Simulation summary

Within rev-vdW-DF2, Mo2SSe3 (P3m1) is found to have a cell length a of 3.268 Å and a c of 12.85 Å. Within DFT-PBEsol, Hf on the Zr site (Hf_Zr) in ZrCuSiAs (P4/nmm, #129) (25% Hf doping) is found to have a cell length a of 3.633 Å, a c of 9.513 Å, a ⟨dNN⟩ (dopant site, 8-fold coordination) of 2.756 Å and a relative variation of the volume per atom of -0.381 %. Within DFT (r2SCAN), Pb on the Ga site (Pb_Ga) in chalcopyrite silver gallium telluride (1 in every 8 substituted) is found to have a cell length a of 6.426 Å, a c of 12.24 Å, a ⟨dNN⟩ (dopant site, 4-fold coordination) of 2.982 Å and a relative variation of the volume per atom of 2.692 %. Experiment gives Al4C3 (R-3m) a = 3.339, c = 24.996 Å (D71) and a density of 2.95 g/cm³ (D71). Within DFT-PBE, rhombohedral aluminum carbide (R-3m, #166) is found to have a cell length a of 3.354 Å, a c of 25.13 Å, a crystallographic density Dx of 2.928 g/cm^3, a mean nearest-neighbor separation of 1.975 Å and a minimum interatomic distance of 1.928 Å.